Relaxed structures from a DFT study of the ligand transfer F* + CF3COOH → CF3COO* + HF, which hands CF3COO to a top La atom (originally bonded to 9 F) on LaF3(0001)

They can include metastable forms and reference structures, such as a clean host or a free molecule. Learned potentials proposed many of the starting structures, and made any amorphous part.

A slab (C2F84HLa27O2), relaxed in r2SCAN+rVV10 with the first 24 atoms held:
116
Lattice="12.3864 0 0 6.1932 10.727 0 0 0 27.5" pbc="T T F"
F 9.851 0.834 6.003
F 6.738 0.966 6.004
F 1.99 1.778 6.003
F 3.66 4.408 6.004
F 12.938 4.535 6
F 8.18 5.353 6.004
F 9.845 7.982 6
F 6.738 8.114 6.003
F 14.376 8.937 6
F 10.323 3.577 6.57
F 16.513 7.152 6.57
F 10.322 10.725 6.57
F 0 0 7.025
F 6.193 3.575 7.03
F 12.386 7.151 7.018
La 8.314 2.275 7.205
La 4.007 2.389 7.205
La 12.455 2.486 7.204
La 14.505 5.848 7.205
La 10.198 5.968 7.205
La 6.259 6.062 7.205
La 8.312 9.424 7.204
La 16.392 9.543 7.204
La 12.455 9.638 7.205
F 8.258 0 8.022
F 2.064 3.576 8.022
F 8.257 7.15 8.022
F 2.286 0.907 8.411
F 5.837 1.14 8.421
F 10.456 1.526 8.41
F 8.484 4.484 8.413
F 12.028 4.716 8.409
F 4.261 5.105 8.414
F 14.673 8.061 8.403
F 5.838 8.295 8.409
F 10.455 8.672 8.406
F 8.084 2.163 9.605
F 12.661 2.342 9.606
F 4.023 2.647 9.603
F 14.267 5.752 9.603
F 6.472 5.921 9.603
F 10.226 6.218 9.605
F 8.087 9.315 9.609
F 12.659 9.48 9.603
F 16.414 9.792 9.603
F 4.133 0.004 10.346
F 4.131 7.149 10.348
F 10.316 3.572 10.366
La 2.114 1.206 10.846
La 10.29 1.22 10.837
La 12.367 4.728 10.841
La 4.097 4.796 10.841
La 8.297 4.779 10.841
La 6.177 8.3 10.836
La 14.496 8.346 10.825
La 10.292 8.379 10.832
La 6.176 1.159 10.858
F 6.191 3.58 10.977
F 12.384 7.154 11.002
F 6.198 10.725 10.989
F 14.446 3.58 11.275
F 8.258 7.156 11.275
F 14.444 10.721 11.275
F 14.68 6.144 12.05
F 4.188 2.098 12.058
F 12.111 2.478 12.058
F 8.447 2.561 12.058
F 10.364 5.676 12.055
F 5.917 6.05 12.054
F 16.567 9.253 12.054
F 12.093 9.649 12.051
F 8.51 9.737 12.066
F 6.493 8.433 13.249
F 14.207 8.514 13.243
F 10.252 0.899 13.254
F 6.453 1.271 13.33
F 1.845 1.393 13.272
F 4.073 4.476 13.27
F 12.645 4.89 13.258
F 8.032 4.961 13.264
F 10.291 8.059 13.274
F 10.317 3.564 13.65
F 16.519 7.17 13.647
F 4.14 0.023 13.725
La 12.293 9.562 14.439
La 4.087 2.305 14.514
La 8.372 2.424 14.462
La 12.286 2.448 14.463
La 10.306 5.824 14.463
La 6.099 6.04 14.463
La 14.566 6.017 14.457
La 16.5 9.424 14.464
La 8.374 9.573 14.47
F 6.197 3.564 14.836
F 18.575 10.723 14.807
F 14.42 3.593 14.907
F 12.383 7.138 14.852
F 14.438 10.716 14.947
F 8.268 7.146 14.961
F 2.54 0.831 15.699
F 10.337 1.771 15.671
F 8.778 4.432 15.676
F 11.828 4.46 15.676
F 4.151 5.446 15.655
F 14.949 8.044 15.661
F 5.672 8.078 15.663
F 10.357 8.962 15.7
F 5.668 0.799 15.822
O 3.957 2.834 17.044
H 5.025 0.756 17.187
C 3.914 2.042 17.968
O 4.524 0.903 18.055
F 1.756 1.976 18.868
C 3.01 2.347 19.18
F 3.009 3.652 19.442
F 3.383 1.688 20.274

A slab (C2F84HLa27O2), relaxed in r2SCAN+rVV10 with the first 24 atoms held:
116
Lattice="12.3864 0 0 6.1932 10.727 0 0 0 27.5" pbc="T T F"
F 9.851 0.834 6.003
F 6.738 0.966 6.004
F 1.99 1.778 6.003
F 3.66 4.408 6.004
F 12.938 4.535 6
F 8.18 5.353 6.004
F 9.845 7.982 6
F 6.738 8.114 6.003
F 14.376 8.937 6
F 10.323 3.577 6.57
F 16.513 7.152 6.57
F 10.322 10.725 6.57
F 0 0 7.025
F 6.193 3.575 7.03
F 12.386 7.151 7.018
La 8.314 2.275 7.205
La 4.007 2.389 7.205
La 12.455 2.486 7.204
La 14.505 5.848 7.205
La 10.198 5.968 7.205
La 6.259 6.062 7.205
La 8.312 9.424 7.204
La 16.392 9.543 7.204
La 12.455 9.638 7.205
F 14.449 3.582 8.006
F 8.264 7.149 8.006
F 14.446 10.723 8.008
F 2.256 0.898 8.409
F 5.83 1.153 8.424
F 10.482 1.502 8.405
F 8.472 4.475 8.419
F 12.025 4.733 8.406
F 4.277 5.095 8.434
F 14.658 8.052 8.406
F 5.843 8.326 8.401
F 10.471 8.674 8.411
F 8.148 2.104 9.599
F 12.665 2.419 9.614
F 3.938 2.619 9.603
F 14.283 5.744 9.612
F 6.495 6.011 9.595
F 10.216 6.21 9.616
F 8.146 9.28 9.61
F 12.652 9.503 9.616
F 16.353 9.756 9.611
F 4.123 0.028 10.421
F 10.306 3.563 10.393
F 4.147 7.136 10.4
F 6.201 3.583 10.68
F 12.384 0.002 10.756
La 2.091 1.237 10.839
La 6.2 1.164 10.848
La 10.276 1.203 10.828
La 12.359 4.72 10.833
La 8.289 4.799 10.836
La 6.206 8.303 10.816
La 14.503 8.349 10.825
La 10.29 8.389 10.841
La 4.097 4.765 10.859
F 12.386 7.152 10.967
F 14.437 3.612 11.269
F 8.283 7.154 11.255
F 14.433 10.701 11.255
F 4.332 2.246 12.067
F 12.085 2.364 12.092
F 8.331 2.649 12.061
F 10.419 5.65 12.079
F 5.938 5.893 12.053
F 14.672 6.196 12.067
F 16.676 9.271 12.085
F 12.065 9.593 12.086
F 8.382 9.81 12.087
F 9.907 0.852 13.184
F 1.989 1.729 13.191
F 6.677 8.148 13.183
F 6.517 1.169 13.285
F 12.714 4.797 13.27
F 8.116 5.061 13.295
F 10.134 8.038 13.283
F 14.266 8.598 13.28
F 3.997 4.56 13.385
F 4.04 0.02 13.714
F 10.35 3.485 13.711
F 4.177 7.211 13.72
F 18.562 10.718 14.215
La 6.153 6.069 14.444
La 14.553 6.072 14.43
La 4.074 2.277 14.521
La 8.373 2.355 14.469
La 12.42 2.456 14.514
La 10.29 5.777 14.474
La 8.304 9.471 14.488
La 16.435 9.515 14.489
La 12.242 9.631 14.477
F 6.2 3.593 14.702
F 12.364 7.153 14.748
F 14.48 3.712 15.093
F 8.285 7.067 15.138
F 14.38 10.706 15.121
F 2.172 0.895 15.556
F 10.48 1.489 15.577
F 5.846 8.32 15.574
F 5.623 0.899 15.679
F 8.796 4.317 15.704
F 11.831 4.48 15.698
F 14.964 8.013 15.711
F 10.318 8.977 15.708
F 4.232 5.595 15.86
O 3.886 2.8 17.042
H 3.581 5.118 17.108
F 13.19 2.612 17.523
C 3.024 3.407 17.644
O 2.913 4.695 17.751
C 1.877 2.648 18.351
F 2.23 1.402 18.625
F 13.885 3.253 19.474

A slab (C2F83La27O2), relaxed in r2SCAN+rVV10 with the first 24 atoms held:
114
Lattice="12.3864 0 0 6.1932 10.727 0 0 0 27.5" pbc="T T F"
F 9.851 0.834 6.003
F 6.738 0.966 6.004
F 1.99 1.778 6.003
F 3.66 4.408 6.004
F 12.938 4.535 6
F 8.18 5.353 6.004
F 9.845 7.982 6
F 6.738 8.114 6.003
F 14.376 8.937 6
F 10.323 3.577 6.57
F 16.513 7.152 6.57
F 10.322 10.725 6.57
F 0 0 7.025
F 6.193 3.575 7.03
F 12.386 7.151 7.018
La 8.314 2.275 7.205
La 4.007 2.389 7.205
La 12.455 2.486 7.204
La 14.505 5.848 7.205
La 10.198 5.968 7.205
La 6.259 6.062 7.205
La 8.312 9.424 7.204
La 16.392 9.543 7.204
La 12.455 9.638 7.205
F 8.26 -0.001 8.017
F 14.449 3.577 8.012
F 8.257 7.152 8.015
F 2.276 0.904 8.413
F 5.833 1.153 8.416
F 10.469 1.514 8.411
F 8.471 4.479 8.407
F 12.031 4.728 8.402
F 4.272 5.094 8.428
F 14.663 8.056 8.409
F 5.834 8.307 8.403
F 10.464 8.675 8.411
F 8.108 2.143 9.607
F 12.669 2.373 9.61
F 3.982 2.635 9.611
F 14.287 5.725 9.61
F 6.483 5.961 9.602
F 10.206 6.214 9.599
F 8.099 9.306 9.605
F 12.666 9.515 9.606
F 16.395 9.778 9.621
F 10.316 3.574 10.347
F 4.13 0.009 10.377
F 4.126 7.137 10.364
La 2.111 1.217 10.848
La 6.182 1.157 10.848
La 10.28 1.227 10.839
La 12.366 4.724 10.821
La 8.301 4.79 10.823
La 6.181 8.297 10.821
La 10.287 8.379 10.841
La 14.495 8.359 10.832
F 12.38 0.003 10.935
F 6.196 3.586 10.879
La 4.089 4.78 10.869
F 12.389 7.153 10.934
F 14.435 3.587 11.303
F 8.258 7.158 11.261
F 14.454 10.722 11.275
F 10.408 5.68 12.041
F 4.239 2.159 12.073
F 12.083 2.45 12.066
F 8.434 2.628 12.067
F 5.893 6.006 12.061
F 14.661 6.188 12.067
F 16.614 9.205 12.091
F 12.098 9.592 12.063
F 8.458 9.764 12.064
F 10.137 0.876 13.249
F 6.554 1.193 13.247
F 12.661 4.851 13.249
F 8.099 5.102 13.243
F 6.568 8.319 13.239
F 1.873 1.476 13.256
F 10.189 8.049 13.265
F 14.262 8.577 13.273
F 3.96 4.511 13.353
F 4.12 0.02 13.684
F 10.31 3.553 13.669
F 4.148 7.114 13.775
La 10.297 5.827 14.45
La 14.511 6.002 14.441
La 4.054 2.274 14.547
La 8.359 2.385 14.481
La 12.295 2.461 14.469
La 6.214 6.108 14.451
La 16.461 9.417 14.489
La 8.373 9.567 14.472
La 12.297 9.638 14.468
F 6.202 3.631 14.695
F 18.557 10.722 14.654
F 12.373 7.158 14.757
F 14.383 3.623 15
F 8.305 7.165 15.065
F 14.454 10.702 15.061
F 5.718 0.947 15.647
F 8.749 4.415 15.645
F 2.462 0.848 15.674
F 10.367 1.749 15.669
F 11.83 4.503 15.674
F 14.93 7.974 15.697
F 5.722 8.16 15.656
F 10.372 8.988 15.684
O 4.206 5.39 15.965
C 4.537 4.526 16.839
O 4.222 3.342 16.893
F 6.568 5.669 17.208
C 5.527 5.085 17.892
F 4.969 6.03 18.643
F 6.043 4.154 18.673

A slab (C2F84HLa27O2), relaxed in r2SCAN+rVV10 with the first 24 atoms held:
116
Lattice="12.3864 0 0 6.1932 10.727 0 0 0 27.5" pbc="T T F"
F 9.851 0.834 6.003
F 6.738 0.966 6.004
F 1.99 1.778 6.003
F 3.66 4.408 6.004
F 12.938 4.535 6
F 8.18 5.353 6.004
F 9.845 7.982 6
F 6.738 8.114 6.003
F 14.376 8.937 6
F 10.323 3.577 6.57
F 16.513 7.152 6.57
F 10.322 10.725 6.57
F 0 0 7.025
F 6.193 3.575 7.03
F 12.386 7.151 7.018
La 8.314 2.275 7.205
La 4.007 2.389 7.205
La 12.455 2.486 7.204
La 14.505 5.848 7.205
La 10.198 5.968 7.205
La 6.259 6.062 7.205
La 8.312 9.424 7.204
La 16.392 9.543 7.204
La 12.455 9.638 7.205
F 8.256 -0.001 8.006
F 14.45 3.577 8.006
F 8.259 7.15 8.006
F 2.265 0.897 8.41
F 5.832 1.156 8.42
F 10.477 1.513 8.41
F 8.469 4.472 8.423
F 12.028 4.736 8.403
F 4.28 5.098 8.427
F 14.656 8.05 8.407
F 5.835 8.316 8.413
F 10.474 8.672 8.41
F 8.128 2.115 9.604
F 12.672 2.401 9.603
F 3.964 2.631 9.604
F 14.299 5.721 9.608
F 6.492 5.981 9.608
F 10.192 6.211 9.607
F 8.13 9.278 9.606
F 12.669 9.529 9.609
F 16.353 9.775 9.612
F 4.128 0.012 10.396
F 10.314 3.572 10.382
F 4.137 7.144 10.382
La 6.199 1.15 10.845
La 2.097 1.221 10.831
La 10.278 1.215 10.834
F 6.198 3.577 10.812
La 12.374 4.72 10.821
La 6.2 8.29 10.84
La 10.289 8.378 10.838
La 14.5 8.361 10.831
F 18.574 10.723 10.825
La 4.098 4.787 10.861
La 8.294 4.795 10.85
F 12.39 7.151 10.904
F 14.446 3.588 11.289
F 8.271 7.153 11.292
F 14.449 10.719 11.293
F 4.269 2.171 12.058
F 12.112 2.387 12.061
F 8.397 2.626 12.063
F 10.43 5.685 12.059
F 5.916 5.965 12.074
F 14.652 6.198 12.064
F 16.646 9.248 12.081
F 12.103 9.581 12.067
F 8.402 9.779 12.064
F 10.084 0.879 13.237
F 1.93 1.544 13.239
F 12.726 4.778 13.238
F 6.517 1.202 13.284
F 3.963 4.503 13.328
F 8.096 5.061 13.3
F 10.156 8.055 13.257
F 6.572 8.286 13.256
F 14.279 8.62 13.264
F 4.109 0.002 13.645
F 10.356 3.546 13.644
F 4.139 7.149 13.739
La 14.522 6.008 14.447
La 4.079 2.258 14.461
La 8.401 2.391 14.479
La 12.35 2.479 14.467
La 10.294 5.828 14.457
La 6.156 6.097 14.519
La 16.449 9.444 14.482
La 8.373 9.536 14.468
La 12.297 9.641 14.47
F 0.004 0.001 14.569
F 6.189 3.593 14.728
F 12.37 7.165 14.695
F 8.235 0.003 15.09
F 2.085 3.599 15.086
F 8.295 7.147 15.072
F 2.481 0.856 15.645
F 10.434 1.71 15.642
F 5.586 0.919 15.684
F 8.898 4.351 15.676
F 11.903 4.537 15.653
F 14.902 8.007 15.683
F 5.687 8.188 15.669
F 10.379 8.96 15.676
F 4.07 5.422 15.806
H 4.499 4.549 16.873
O 6.66 5.349 17.008
F 7.58 2.375 17.254
O 5.021 3.872 17.44
C 6.247 4.31 17.479
C 7.211 3.319 18.169
F 8.302 3.927 18.595
F 6.636 2.681 19.181

A slab (C2F84HLa27O2), relaxed in r2SCAN+rVV10 with the first 24 atoms held:
116
Lattice="12.3864 0 0 6.1932 10.727 0 0 0 27.5" pbc="T T F"
F 9.851 0.834 6.003
F 6.738 0.966 6.004
F 1.99 1.778 6.003
F 3.66 4.408 6.004
F 12.938 4.535 6
F 8.18 5.353 6.004
F 9.845 7.982 6
F 6.738 8.114 6.003
F 14.376 8.937 6
F 10.323 3.577 6.57
F 16.513 7.152 6.57
F 10.322 10.725 6.57
F 0 0 7.025
F 6.193 3.575 7.03
F 12.386 7.151 7.018
La 8.314 2.275 7.205
La 4.007 2.389 7.205
La 12.455 2.486 7.204
La 14.505 5.848 7.205
La 10.198 5.968 7.205
La 6.259 6.062 7.205
La 8.312 9.424 7.204
La 16.392 9.543 7.204
La 12.455 9.638 7.205
F 8.256 -0.001 8.004
F 14.45 3.578 8.006
F 8.259 7.15 8.002
F 2.26 0.893 8.408
F 5.834 1.16 8.416
F 10.48 1.515 8.411
F 8.468 4.47 8.42
F 12.024 4.74 8.417
F 4.282 5.097 8.416
F 14.655 8.047 8.408
F 5.836 8.319 8.409
F 10.478 8.664 8.424
F 8.139 2.114 9.602
F 12.668 2.411 9.612
F 3.957 2.622 9.6
F 14.306 5.719 9.607
F 6.493 5.992 9.6
F 10.171 6.207 9.617
F 8.136 9.266 9.608
F 12.675 9.537 9.611
F 16.349 9.769 9.606
F 4.128 0.002 10.39
F 10.316 3.576 10.416
F 4.136 7.144 10.393
La 6.201 1.147 10.832
La 2.099 1.217 10.833
La 10.282 1.208 10.837
F 6.191 3.574 10.765
La 12.38 4.722 10.847
La 4.088 4.783 10.834
La 8.288 4.793 10.844
La 6.201 8.297 10.829
La 14.498 8.357 10.83
F 6.193 10.722 10.787
F 12.382 7.158 10.876
La 10.277 8.373 10.857
F 14.447 3.588 11.275
F 8.27 7.15 11.305
F 14.441 10.712 11.278
F 4.292 2.14 12.056
F 12.095 2.367 12.088
F 8.364 2.627 12.06
F 10.447 5.715 12.081
F 5.93 5.931 12.053
F 14.607 6.196 12.067
F 16.668 9.279 12.069
F 12.069 9.574 12.075
F 8.404 9.784 12.073
F 10.001 0.864 13.22
F 1.95 1.623 13.205
F 6.607 8.239 13.229
F 6.515 1.161 13.288
F 3.959 4.49 13.263
F 12.724 4.761 13.282
F 8.118 5.046 13.285
F 14.275 8.659 13.263
F 10.163 8.076 13.364
F 16.515 7.17 13.649
F 10.354 3.526 13.675
F 10.258 10.709 13.739
F 6.19 10.714 14.438
La 4.081 2.289 14.451
La 8.395 2.376 14.464
La 12.389 2.467 14.509
La 10.294 5.791 14.477
La 14.581 5.999 14.472
La 6.118 6.055 14.457
La 8.305 9.483 14.507
La 16.435 9.454 14.477
La 12.296 9.642 14.461
F 6.206 3.568 14.687
F 12.375 7.16 14.732
F 14.482 3.639 15.101
F 8.289 7.097 15.102
F 14.399 10.722 15.119
F 2.392 0.993 15.59
F 10.436 1.644 15.615
F 5.662 8.138 15.598
F 5.574 0.925 15.705
F 8.796 4.347 15.698
F 11.848 4.492 15.705
F 4.208 5.398 15.675
F 14.933 8.002 15.683
F 10.426 9.032 15.882
O 7.761 9.598 17.023
H 10.087 9.772 17.233
F 12.791 1.229 17.621
C 8.392 10.416 17.67
O 9.67 10.42 17.882
C 1.458 0.851 18.366
F 2.238 1.911 18.553
F 0.995 0.443 19.553

A slab (C2F84HLa27O2), relaxed in r2SCAN+rVV10 with the first 24 atoms held:
116
Lattice="12.3864 0 0 6.1932 10.727 0 0 0 27.5" pbc="T T F"
F 9.851 0.834 6.003
F 6.738 0.966 6.004
F 1.99 1.778 6.003
F 3.66 4.408 6.004
F 12.938 4.535 6
F 8.18 5.353 6.004
F 9.845 7.982 6
F 6.738 8.114 6.003
F 14.376 8.937 6
F 10.323 3.577 6.57
F 16.513 7.152 6.57
F 10.322 10.725 6.57
F 0 0 7.025
F 6.193 3.575 7.03
F 12.386 7.151 7.018
La 8.314 2.275 7.205
La 4.007 2.389 7.205
La 12.455 2.486 7.204
La 14.505 5.848 7.205
La 10.198 5.968 7.205
La 6.259 6.062 7.205
La 8.312 9.424 7.204
La 16.392 9.543 7.204
La 12.455 9.638 7.205
F 8.258 0 8.019
F 2.065 3.577 8.019
F 8.257 7.15 8.02
F 2.282 0.905 8.413
F 5.836 1.144 8.423
F 10.46 1.524 8.411
F 8.481 4.481 8.414
F 12.028 4.72 8.41
F 4.264 5.104 8.415
F 14.67 8.059 8.403
F 5.837 8.299 8.409
F 10.459 8.671 8.406
F 8.09 2.155 9.606
F 12.664 2.352 9.607
F 4.012 2.645 9.605
F 14.273 5.745 9.605
F 6.474 5.93 9.604
F 10.217 6.216 9.606
F 8.093 9.308 9.61
F 12.662 9.489 9.605
F 16.405 9.79 9.604
F 4.133 0.004 10.349
F 10.315 3.572 10.37
F 4.131 7.149 10.352
La 2.114 1.209 10.847
La 10.288 1.218 10.837
La 12.368 4.727 10.841
La 4.095 4.796 10.842
La 8.297 4.782 10.841
La 6.18 8.299 10.836
La 14.496 8.348 10.825
La 10.289 8.378 10.832
La 6.178 1.158 10.859
F 6.19 3.58 10.957
F 12.384 7.155 10.987
F 6.198 10.726 10.969
F 14.446 3.58 11.282
F 8.259 7.155 11.281
F 14.444 10.72 11.282
F 4.197 2.102 12.06
F 12.111 2.467 12.059
F 8.438 2.567 12.058
F 10.372 5.679 12.056
F 5.916 6.04 12.056
F 14.673 6.151 12.053
F 16.577 9.257 12.055
F 12.092 9.641 12.053
F 8.502 9.743 12.067
F 14.217 8.53 13.244
F 10.234 0.9 13.255
F 6.459 1.26 13.332
F 1.855 1.408 13.275
F 4.057 4.477 13.274
F 12.653 4.873 13.26
F 8.04 4.974 13.265
F 10.276 8.059 13.275
F 6.502 8.417 13.25
F 10.316 3.564 13.647
F 16.52 7.17 13.647
F 4.139 0.022 13.725
La 12.296 9.564 14.439
La 4.083 2.304 14.516
La 8.373 2.42 14.462
La 12.288 2.454 14.462
La 10.301 5.825 14.463
La 6.101 6.044 14.464
La 14.569 6.012 14.458
La 16.494 9.425 14.464
La 8.375 9.569 14.471
F 6.196 3.564 14.822
F 12.383 7.136 14.833
F 18.576 10.724 14.785
F 14.419 3.593 14.928
F 8.268 7.146 14.979
F 14.437 10.717 14.965
F 2.542 0.825 15.703
F 10.343 1.77 15.67
F 8.775 4.428 15.677
F 11.822 4.465 15.677
F 4.157 5.447 15.659
F 14.945 8.039 15.661
F 5.67 8.086 15.664
F 10.363 8.956 15.7
F 5.665 0.8 15.822
O 3.967 2.839 17.053
H 5.036 0.761 17.189
C 3.95 2.058 17.987
O 4.555 0.917 18.067
F 1.828 2.017 18.971
C 3.094 2.385 19.228
F 3.109 3.694 19.471
F 3.508 1.741 20.317

A slab (C2F83La27O2), relaxed in r2SCAN+rVV10 with the first 24 atoms held:
114
Lattice="12.3864 0 0 6.1932 10.727 0 0 0 27.5" pbc="T T F"
F 9.851 0.834 6.003
F 6.738 0.966 6.004
F 1.99 1.778 6.003
F 3.66 4.408 6.004
F 12.938 4.535 6
F 8.18 5.353 6.004
F 9.845 7.982 6
F 6.738 8.114 6.003
F 14.376 8.937 6
F 10.323 3.577 6.57
F 16.513 7.152 6.57
F 10.322 10.725 6.57
F 0 0 7.025
F 6.193 3.575 7.03
F 12.386 7.151 7.018
La 8.314 2.275 7.205
La 4.007 2.389 7.205
La 12.455 2.486 7.204
La 14.505 5.848 7.205
La 10.198 5.968 7.205
La 6.259 6.062 7.205
La 8.312 9.424 7.204
La 16.392 9.543 7.204
La 12.455 9.638 7.205
F 8.263 0.004 8.043
F 14.446 3.574 8.035
F 8.253 7.148 8.042
F 2.296 0.934 8.411
F 5.839 1.127 8.406
F 10.442 1.513 8.402
F 8.481 4.504 8.37
F 12.054 4.708 8.384
F 4.235 5.09 8.425
F 14.674 8.077 8.388
F 5.852 8.278 8.392
F 10.434 8.676 8.394
F 8.033 2.251 9.601
F 12.631 2.299 9.631
F 4.083 2.647 9.629
F 6.416 5.84 9.62
F 14.262 5.794 9.638
F 10.288 6.203 9.589
F 8.05 9.391 9.599
F 12.623 9.457 9.592
F 16.49 9.778 9.629
F 4.121 0.011 10.345
F 10.321 3.563 10.253
F 4.14 7.143 10.275
La 6.161 1.179 10.837
La 10.335 1.237 10.829
La 8.302 4.739 10.771
La 12.331 4.745 10.805
La 6.16 8.325 10.816
La 14.484 8.319 10.807
La 10.306 8.384 10.815
La 2.105 1.189 10.859
La 4.129 4.808 10.889
F 12.379 0.007 11.045
F 12.393 7.154 10.961
F 6.186 3.582 11.089
F 8.24 7.135 11.09
F 8.281 0.002 11.164
F 14.434 3.605 11.231
F 10.212 5.595 12.048
F 4.047 2.091 12.111
F 8.625 2.467 12.058
F 12.066 2.675 12.123
F 14.935 6.146 12.143
F 5.87 6.255 12.136
F 16.392 9.083 12.124
F 8.572 9.593 12.083
F 12.164 9.81 12.052
F 7.775 4.598 13.115
F 12.547 5.351 13.144
F 10.822 7.959 13.117
F 1.524 1.087 13.215
F 14.045 8.309 13.238
F 6.251 8.839 13.2
F 10.529 0.86 13.266
F 6.372 1.53 13.267
F 4.411 4.497 13.501
F 10.316 3.653 13.846
F 10.277 10.664 13.788
F 8.325 7.162 13.964
F 4.227 7.026 14.292
La 8.328 2.492 14.442
F 14.419 3.585 14.441
La 10.428 5.997 14.45
La 12.277 2.388 14.548
La 6.351 5.914 14.473
La 14.379 6.099 14.521
La 16.541 9.439 14.477
La 12.277 9.547 14.452
La 8.177 9.605 14.505
F 8.274 0.043 14.556
La 4.198 2.241 14.566
F 12.253 0.014 15.213
F 6.278 3.55 15.168
F 12.395 7.243 15.207
F 12.09 4.578 15.548
F 8.547 4.938 15.531
F 10.096 8.573 15.51
F 2.445 0.957 15.61
F 6.379 8.019 15.616
F 5.752 0.761 15.711
F 10.196 1.847 15.722
F 14.866 8.316 15.668
O 3.832 3.43 16.698
O 15.003 5.303 16.723
C 2.873 4.128 17.065
F 13.349 2.723 17.25
C 14.235 3.442 18.013
F 13.526 4.31 18.721
F 2.431 2.581 18.839

A slab (C2F84HLa27O2), relaxed in r2SCAN+rVV10 with the first 24 atoms held:
116
Lattice="12.3864 0 0 6.1932 10.727 0 0 0 27.5" pbc="T T F"
F 9.851 0.834 6.003
F 6.738 0.966 6.004
F 1.99 1.778 6.003
F 3.66 4.408 6.004
F 12.938 4.535 6
F 8.18 5.353 6.004
F 9.845 7.982 6
F 6.738 8.114 6.003
F 14.376 8.937 6
F 10.323 3.577 6.57
F 16.513 7.152 6.57
F 10.322 10.725 6.57
F 0 0 7.025
F 6.193 3.575 7.03
F 12.386 7.151 7.018
La 8.314 2.275 7.205
La 4.007 2.389 7.205
La 12.455 2.486 7.204
La 14.505 5.848 7.205
La 10.198 5.968 7.205
La 6.259 6.062 7.205
La 8.312 9.424 7.204
La 16.392 9.543 7.204
La 12.455 9.638 7.205
F 8.258 -0.001 8.021
F 2.064 3.576 8.021
F 8.257 7.151 8.021
F 2.285 0.906 8.412
F 5.837 1.141 8.422
F 10.457 1.525 8.41
F 8.482 4.483 8.414
F 12.027 4.716 8.409
F 4.263 5.105 8.414
F 14.672 8.059 8.403
F 5.838 8.296 8.409
F 10.456 8.672 8.406
F 8.087 2.159 9.605
F 12.661 2.344 9.605
F 4.019 2.646 9.602
F 14.269 5.749 9.603
F 6.474 5.926 9.602
F 10.223 6.218 9.605
F 8.089 9.313 9.609
F 12.66 9.483 9.603
F 16.41 9.791 9.603
F 4.132 0.005 10.347
F 4.131 7.147 10.35
F 10.315 3.573 10.367
La 2.112 1.206 10.846
La 10.289 1.219 10.836
La 12.367 4.727 10.841
La 4.095 4.793 10.842
La 8.295 4.781 10.841
La 6.178 8.299 10.836
La 14.496 8.345 10.825
La 10.291 8.378 10.832
La 6.177 1.158 10.858
F 6.191 3.579 10.968
F 12.384 7.154 10.998
F 6.197 10.725 10.983
F 14.445 3.579 11.277
F 8.259 7.156 11.278
F 14.444 10.719 11.279
F 4.192 2.102 12.056
F 12.11 2.474 12.057
F 8.442 2.563 12.057
F 10.366 5.677 12.055
F 5.919 6.045 12.053
F 14.676 6.144 12.05
F 16.57 9.253 12.054
F 12.091 9.645 12.051
F 8.507 9.739 12.066
F 6.496 8.425 13.249
F 14.208 8.516 13.243
F 10.245 0.899 13.253
F 6.454 1.266 13.33
F 1.849 1.399 13.27
F 4.071 4.477 13.271
F 12.646 4.885 13.258
F 8.036 4.964 13.265
F 10.287 8.06 13.275
F 10.317 3.562 13.648
F 16.519 7.17 13.646
F 4.138 0.024 13.724
La 12.293 9.563 14.438
La 4.084 2.306 14.513
La 8.372 2.422 14.461
La 12.288 2.449 14.463
La 10.304 5.823 14.463
La 6.098 6.041 14.463
La 14.565 6.017 14.457
La 16.497 9.425 14.464
La 8.374 9.571 14.47
F 6.196 3.563 14.83
F 12.382 7.137 14.848
F 18.575 10.722 14.796
F 14.419 3.595 14.912
F 8.269 7.144 14.967
F 14.437 10.715 14.952
F 2.536 0.83 15.697
F 10.34 1.768 15.669
F 8.778 4.428 15.677
F 11.826 4.46 15.677
F 4.151 5.447 15.656
F 14.948 8.043 15.662
F 5.671 8.079 15.663
F 10.358 8.963 15.701
F 5.666 0.799 15.822
O 3.954 2.832 17.044
H 5.022 0.754 17.183
C 3.906 2.035 17.964
O 4.517 0.898 18.05
F 1.737 1.985 18.841
C 2.993 2.335 19.171
F 3.005 3.636 19.452
F 3.346 1.656 20.26
